Calculated properties

AlLiRb2As2 in #59
functional: HSE06+D3
energy of formation: -0.60 eV per atom

VNi7La16O24F16 in #1
functional: r2SCAN+U
energy of formation: -3.39 eV per atom

MnSr2O3I in #129
functional: r2SCAN+rVV10
energy of formation: -2.58 eV per atom

In2BeS4 in #7
functional: r2SCAN+rVV10
energy of formation: -0.86 eV per atom